TaVCN in #160 by GGA-PBE => average volume per atom 10.0 Å³/atom
HfPtSSe3, two-dimensional structure by HSE (remark: doubtful) => electron affinity (EA) 4.69 eV
GaAl3NSb3 in Cm by PET-MAD-S 1.6 (machine-learned potential) (remark: without LO-TO splitting) => maximum zone-center phonon frequency (no LO-TO splitting) 643 cm⁻¹
KBiTiO4 in #129 by AM05 => harmonic mean of the directional hole effective masses 1.141 m₀